Simulation summary

According to B3LYP-D4/C-PCM, the fourth transition state in the aqueous cleavage of the Si-O bond of Si-OH at a bridgehead of the cage Si(OSiH2O)3SiH (a cluster model of SiO2) by water (3 further explicit waters, in pure water, associative path; at this point: Si-O breaks) has a Si–O(leaving group) distance of 2.155 Å and a modulus of the imaginary frequency ωi of 76 1/cm.

According to HSE, the Mg-N pair (Mg_Hf–N_O) in ferroelectric orthorhombic HfO2 (charge +2, spin 1/2, on the O site with 3 Hf at a mean 2.10 Å, about C1 symmetry, nucleus: Hf with 7 O at 2.08 to 2.28 Å, 3.02 Å from the atom with the most spin) (remark: the electron may be partly the host's own) has an atomic spin population (Voronoi partitioning) of 0.010 electrons, a s-orbital spin population in the atom's PAW sphere of 0.001 electrons, a p contribution to the site's PAW-sphere spin magnetisation of 0.002 electrons and a d-orbital spin population in the atom's PAW sphere of 0.007 electrons.

According to r2SCAN+rVV10, one Ne atom in amorphous HfAl2O5 (at one cell's bottleneck, in a ring of 3 Al, 1 Hf and 4 O atoms, centred 2.01 Å from the nearest atom of the undisturbed glass, closest contact Ne to O 2.18 Å, at the transition state) (remark: a learned potential made the glass; bonds of the glass change) has an atoms-in-molecules (AIM) charge on neon of -0.06 e, a Δr_max of the host atoms of 0.62 Å and a glass strain energy of 0.72 eV.

According to HSE06 ΔSCF on r2SCAN geometries, a Zn atom (neighbours O at 1.97, 2.02 and 2.03 Å; H at 1.62 Å; nearest metal Zn at 2.72 Å; 1.62 Å from the defect) at an O vacancy with one H 2.8 Å away (charge -1; as H on metal; the missing O was bonded to 3 Ga; the metals nearest to the vacant site are Ga at 1.5 Å, Ga at 1.6 Å, Ga at 2.5 Å, Zn at 3.3 Å and Zn at 3.7 Å) in amorphous Ga-Zn oxide (Ga:Zn = 1:2) (remark: not checked against measurements; a learned potential made the glass; metals trap two of the electrons, and in HSE06 such forms are almost never as stable as charge +1; without the cell's charged background, about 0.2 eV higher per unit of positive charge) has an EB(Zn 2p) − ⟨EB(Zn 2p, defect-free film)⟩ of -0.31 eV.

According to r²SCAN, an O atom (bonded to 3 In and 1 Zn; 3.84 Å from the defect) at interstitial H (charge +1; as a hydroxyl; nearest metals Ga at 2.4 Å, In at 2.6 Å, Zn at 2.9 Å, In at 3.1 Å and In at 3.2 Å) in a-In–Ga–Zn–O with cation ratio In:Ga:Zn = 5:1:6 (remark: not checked against measurements; a learned potential made the glass; without the cell's charged background, about 0.2 eV higher per unit of positive charge; with the core hole its sign may differ) has an initial-state ΔBE(O 1s) vs. the O mean in the defect-free film of -0.31 eV and an initial-state contribution to the O 1s binding energy shift, referenced to the same atom with no defect present of 0.02 eV.

At the harmonic transition-state theory on r2SCAN+rVV10//rev-vdW-DF2 level, the reaction HI* → H* + I* on Ir(111) precovered with 3.1 acac per nm² (1.61 nm² cell, acac: acetylacetonate) (remark: the same calculation in rev-vdW-DF2 missed its lab check on clean surfaces' barriers; the layer has a lower arrangement that the search missed; the barrier may be far too high, as the path may not begin at the reactant's lowest pose; the layer rearranges into a higher form than its reference, and a lower one may exist; the search may have missed a lower arrangement of the layer; the saddle is mainly another motion than the bond's breaking) shows a lg(k_fwd/s⁻¹) at 200 °C of 7.2, a lg(k_fwd/s⁻¹) at 300 °C of 8.0, a lg(k_fwd/s⁻¹) at 400 °C of 8.6 and a common logarithm of the reaction probability per surface collision from the gas phase at 300 °C, layer blocking not included of -4.1.

According to r2SCAN+rVV10//rev-vdW-DF2, NO/RuAl(110), Al/Ru-terminated surface (slab cell with a surface area of 1.01 nm²) (remark: not checked against measurements; the slab's lower magnetic state isn't used) has an average adsorption energy per adsorbate at a coverage of 13.8 nm⁻² (negative if bound) of -2.00 eV.

According to r2SCAN+rVV10//rev-vdW-DF2, the dissociation of adsorbed NH into adsorbed H and N on Al-terminated NiAl(100) (remark: not checked against measurements) has a ΔE_rxn (species adsorbed separately) of -0.38 eV.

At the LAK on r2SCAN geometries level, an O atom (bonded to 3 In and 1 Zn at 2.06 to 2.16 Å) in amorphous In-Zn-O with In:Zn = 2:1 (defect-free, melt-quenched sample 5) (remark: such values missed their lab check; a learned potential made the glass) shows an electric quadrupole coupling constant C_Q of the O-17 nucleus of 2.06 MHz.

At the RPBE on r2SCAN geometries level, interstitial V in Ti2AlC [P63/mmc] (remark: not checked against measurements) shows a solution energy of V relative to bulk V of 2.11 eV.

According to HSE, a Si atom (bonded to 3 Si at 2.34 to 2.42 Å; 2.3 Å from the defect's centre; 3.1 Å into the Si0.75Ge0.25 from the Si0.75Ge0.25/SiO2 interface at the channel's upper face) at a Si vacancy (charge -1; spin moment 1 μB; 1.7 Å into the Si0.75Ge0.25 from the Si0.75Ge0.25/SiO2 interface at the channel's upper face) in a stack of HfO2/SiO2 on Si0.75Ge0.25(001) strained to Si (remark: one small model of the interface; the alloy is an ordered stand-in; atoms move off their sites) has a ground-state IAO charge of Si of -0.09 e.

According to HSE, an O vacancy holding one H in amorphous SnO2 (mean over 3 sites with 2 Sn around the site) (remark: a learned potential made the glass; not checked against measurements; in r2SCAN it would probably ionise first at some sites) has a lowest single-hop barrier from metal-bound H to hydroxyl, charge state +1 of 0.60 eV and a lowest single-jump barrier, M–H → M′–H, charge +1 of 2.06 eV.

According to BEEF-vdW on rev-vdW-DF2 geometries, an ordered monolayer of the sulfonic acid C6H6O3S (R-SO3H → RSO3* + ½ H2, R = phenyl) on clean ruthenium (0001) surface (surface density 4.54 molecules per nm², 2 in each cell) (remark: not checked against measurements) has a reaction energy per molecule relative to the uncoated surface and gas-phase molecules (negative = favorable) of -1.53 eV and a substrate work function before coating of 5.23 eV.

At the rev-vdW-DF2 level, the reaction W(C6H6)2(g) + 3 NH3(g) → W(s) + 9/2 C2H4(g) + 3 HCN(g) (remark: this method missed its lab check, putting depositions too far uphill) shows a reaction energy without zero-point or thermal corrections of 5.01 eV, a free energy change of the reaction at 200 °C, 1 bar of each gas of 1.42 eV, a free energy change of the reaction at 300 °C, 1 bar of each gas of 0.76 eV and a free energy change of the reaction at 400 °C, 1 bar of each gas of 0.11 eV.

At the PBEsol ΔSCF on r2SCAN+rVV10 geometries level, a Ti atom (in a molecule with no bond to the surface; bonded to 4 N) of intact adsorbed Ti(NMe2)4 on β-Si3N4(0001) surface with 6.0 NH2 and 6.0 NH groups per nm² (surface coverage 0.67 nm⁻²) (remark: its lab check passed, but had no case like this; its calibration, in a metal, may not carry over; less sure for a transition metal in a compound) shows a binding energy Eb of the titanium 2p3/2 level with respect to the vacuum level of the surface without adsorbates (calibrated to one measured line) of 459.69 eV.

According to LAK on r2SCAN geometries, a Ga atom (bonded to 4 O; 3.17 Å from the defect) at interstitial H (charge -1; as a hydroxyl; nearest metals Ga at 2.5 Å, Zn at 2.5 Å, Zn at 2.5 Å, Ga at 3.0 Å and Ga at 3.0 Å) in amorphous Ga-Zn-O with Ga:Zn = 2:1 (remark: such values missed their lab check; a learned potential made the glass; metals trap two of the electrons; includes a lasting rearrangement of the glass) has a ⁷¹Ga quadrupolar coupling constant C_Q of 33.0 MHz.

According to r2SCAN on r2SCAN+rVV10 geometries, a B atom (in B2H5; bonded to 4 H and B) of the adsorbed product of the step B2H6 → H* + B2H5* (B2H6 dissociates at its B-H bond) on bare Mo(110) surface (surface coverage 0.89 nm⁻²) (remark: the product may have lower forms) has a ground-state q_Bader(B) of 1.77 e, a q_Bader(B) with the core hole (hole charge included) of -0.26 e and an extra electrons in the adsorbate's Bader volumes with the core hole relative to the ground state (overestimate of charge transfer) of 0.81.

According to r2SCAN on HSE06 geometries, the N-S pair (N_O–S_O) in β-Ga2O3 [C2/m] (charge 0, spin 1/2, on the O site with 3 Ga at a mean 1.91 Å and the O site with 3 Ga at a mean 1.87 Å, about C1 symmetry, nucleus: S with 3 Ga at 2.19 to 2.28 Å, part of the defect, 3.21 Å from the atom with the most spin) (remark: this charge is never the stable one; the sign means little, as η is near 1) has a quadrupole coupling constant (QCC) eQV_zz/h for sulfur-33 of 7.43 MHz.

According to TASK, O on C's site with added H near the interface of nitrided SiO2 on the polar faces of 4H-SiC (3.3 Å deep on the 4H-SiC side of interface 1, nitrided SiO2/Si-face 4H-SiC(0001)) (remark: one site in one model; one charge is only metastable; the same calculation in HSE06 missed its lab check) has a +3/+1 CTL referenced to the 4H-SiC VBM of -0.13 eV and a +2/+1 CTL referenced to the 4H-SiC VBM of -1.54 eV.

At the HSE level, a Mo dopant on a Ti site in rutile (TiO2) (charge -1, spin 3/2, about D2h symmetry) shows a sum of Mo atomic spin populations of 2.18 electrons, a sum of O atomic spin populations of 0.38 electrons and a sum of Ti atomic spin populations of 0.45 electrons.

According to r2SCAN on HSE06 geometries, Ag on Hf's site in HfZrO4 [Pc] (polar orthorhombic phase, Hf and Zr in alternate (001) planes, charge +1, spin 1, about C1 symmetry, nucleus: O with 2 Hf at 2.13 to 2.30 Å, 2 Zr at 2.15 to 2.30 Å and 1 O at 2.35 Å, 2.35 Å from the atom with the most spin) (remark: a lower, rearranged state exists; in a test radical the isotropic part was over 25% off the all-electron value) has an isotropic hyperfine interaction with the oxygen-17 nucleus of -16.2 MHz and an anisotropic part b of the ¹⁷O hyperfine interaction (A∥ = a_iso + 2b) of -12.1 MHz.

According to r2SCAN on r2SCAN+rVV10 geometries, intact adsorbed HfCl4 on α-cristobalite SiO2(101) with 4.9 OCH3 per nm² (coverage 0.61 per nm²) has an adsorbate-induced vacuum level shift relative to the adsorbate-free surface of 0.79 eV.

According to RPBE//rev-vdW-DF2, the surface reaction SiBr3CH3_ads → SiBr2CH3_ads + Br_ads on C54-type TiSi2(131) terminated by both Si and Ti atoms (axis convention a < b < c) (remark: not checked against measurements) has a ΔE_rxn (species adsorbed separately) of -2.02 eV.

At the RPBE//rev-vdW-DF2 level, CCCHC(CF)O on θ-CuAl2(101), Al/Cu termination (remark: the same calculation in rev-vdW-DF2 missed its lab check) shows an E_f (vs. CH4(g), H2O(g), HF(g), H2(g)) of 10.03 eV.

According to PBE0-D3(BJ)/SMD//B3LYP-D4, Al–N bond cleavage in Al(OH)F(H2O)-NHAl(OH)2(H2O) (a cluster model of AlN) by F⁻ in aqueous solution (3 additional explicit water molecules, 1 M etchant, pathway in which the metal first binds the incoming group) (remark: this method missed its lab check; the change with temperature is unreliable; the metal has fewer neighbors than in many solids, so may react far more easily than its film; the metal may hold too few waters; ωB97M-V's barriers on metals are below measured ones; forms with a further bridge, which can be much lower, were left out) has a log10 of the reaction rate per bond in 1/s from the Eyring equation at 80 °C with 1 M etchant of 6.7.

According to PBEsol on r2SCAN geometries, vacancy-assisted Sn migration in Pd2 Si1 [P-62m] (substituting for Pd, as a complex with a vacant Pd site) (remark: not checked against measurements; an upper bound; activation energies built on it missed their lab check) has a migration energy in the (001) plane of 1.51 eV and a maximum saddle-point energy of the dopant-moving jumps, with the lowest dopant–vacancy pair as zero of 0.43 eV.

At the HSE level, interstitial O in a non-crystalline In-Ga-Zn mixed oxide (In:Ga:Zn = 4:1:1 by moles of metal) (remark: a learned potential made the glass; not checked against measurements; it may sooner change its charge at most sites; a lower hop is often missed) shows a standard deviation over sites of the lowest single-hop barrier (charge -2, the spare oxide ion moves on) of 0.40 eV and a standard deviation over sites of the lowest single-hop barrier (charge 0, the O-O bond passes to another pair of O) of 0.17 eV.

At the HSE level, polar orthorhombic Hf0.5Zr0.5O2 (space group Pca2_1) with 3.12% of the cations replaced by Ca and 6.25% by Ta (zero pressure, one Zr15Hf14Ta2CaO64 SQS) (remark: not checked against measurements) shows a lattice parameter a of 5.259 Å, a b of 5.043 Å and a c-axis lattice parameter of 5.074 Å.

At the r2SCAN+rVV10 level, the reaction Si-CH3 + HBr → Si-Br + CH4 of one molecule with one Si-CH3 bond in hydrogenated amorphous silicon carbide (SiC:H) with 42% H (modelled as Si40C44H60) (at one 1.89 Å bond picked for a low product, with the attacked Si bonded to 4 C, and the leaving C to 3 H and 1 Si at angles of 104°, 109° and 122° to the bond) (remark: this method missed its lab check on reaction energies; the glass is a bond-switching model) shows a ΔrG at 25 °C and gas partial pressures of 1 bar each, with the by-product released as a gas of -1.24 eV, a ΔrG at 400 °C and gas partial pressures of 1 bar each, with the by-product released as a gas of -1.21 eV and a ΔrG at 900 °C and gas partial pressures of 1 bar each, with the by-product released as a gas of -1.14 eV.

According to r2SCAN with semicore states, an O atom (bonded to 2 In, 1 Ga and 1 Zn at 1.99 to 2.29 Å) in a-In–Ga–Zn–O with cation ratio In:Ga:Zn = 1:2:1 (defect-free, melt-quenched sample 7) (remark: such values missed their lab check; a learned potential made the glass) has an electric quadrupole coupling constant C_Q of the O-17 nucleus of -2.67 MHz.

According to r2SCAN ΔSCF, C on P's site next to Sn on In's site in zinc-blende InP [F-43m] (charge 0, atom: C with 1 Sn at 2.18 Å and 3 In at 2.27 Å, part of the defect) (remark: such values missed their lab check; one k-point can split like atoms by about 0.3 eV) has a C 1s XPS chemical shift vs. C on the P site (q = -1) of 0.65 eV, a C 1s BE shift due to initial-state effects, relative to the C-on-P defect at q = -1 of 0.64 eV and a final-state relaxation contribution to the C 1s BE shift (reference: C on the P sublattice at charge -1) of 0.01 eV.

According to RPBE on rescaled r2SCAN geometries, an added fluorine atom in amorphous Ru70Ta30 (in one cell, at the most stable site, with nearby atoms Ta 2.16, Ta 2.20, Ta 2.24, Ru 2.29 Å away, without zero-point energy) (remark: not checked against measurements; the glass itself settled at a site, which makes this unsure; a most stable site has a host atom moved to another place, and a lower one may have been missed; a learned potential made the glass) has a solution energy per atom at the energetically most favourable site, relative to F2(g) of -1.01 eV.